GeMe4 adsorbed on hydroxylated α-Al2O3(0001), with 15.3 bridging OH per nm², molecular adsorption, coverage 0.73 nm⁻² | ωB97M-V//r²SCAN+rVV10 (remark: not checked against measurements) | ΔE_ads (negative means binding) -0.49 eV
gaseous MnBr3, name: manganese tribromide | ωB97M-V without VV10//ωB97X-D3(BJ) | net dipole moment 0.39 D